DFT (LDA) gives a film with its surfaces parallel to the (110) planes of lead sulfide (about 8 Å thick, with Zn for the outermost Pb) an ionization potential of 5.78 eV.
DFT-PBE gives a (001) film of HfO2 (about 10 Å thick, with Se for the outermost O) an ionization potential of 6.18 eV.